First-principles data

Formula & Method & Formation energy referenced to the atom in crystalline Si [eV] & E_final − E_initial for the jump [eV] & Diffusion barrier [eV] \\
\hline
O-Si⁴⁺-O pathway for silicon migration around site 13 in glassy SiO₂ with a single O vacancy (θ(Si-O-Si) = 120° and 151°) & PET-MAD (a learned potential) & 4.49 & -0.430 & 1.11 \\